Computed values

Crystal  Case  Theory  Remark  Smallest bond length d(Ti–Si) [angstrom]  Longest Ti–Si bond [angstrom]  Surface–adsorbate Ti–Br bond length [angstrom]
clean C54 TiSi2(001) surface  surface Ti atom (bonded to 8 Si, and to Br of the adsorbate; 0.1 Å above the adsorbate-free surface's top heavy atom; one of 2 alike) beside reacted SiBr4 (split into Br2Si (on Si and Ti) and 2 × Br (on Ti)), adsorbed at a surface density of 0.64 × 10¹⁴ per cm²  r²SCAN+rVV10  the thin slab distorts; the surface is metastable, as it has a lower form; other products may be lower  2.63  2.88  2.43